| Formula | Space group | Case | Functional | Calculated minimum direct energy gap [eV] |
|---|---|---|---|---|
| KSrRhH6 | F-43m | (110) surface, 10.8 Å film | LDA | 2.746 |
| Cs2CaCd2S4(0 1 0) | C2/m, no. 12 | t_film = 4.2 Å | r²SCAN | 2.291 |
| Mg2Cd3S4Te(11-20) | R3m, no. 160 | t_film = 8.3 Å | LDA | 1.529 |
| BaMgBiH(11-20) | P3m1, no. 156 | t_film = 9.6 Å | GGA-PBEsol | 1.317 |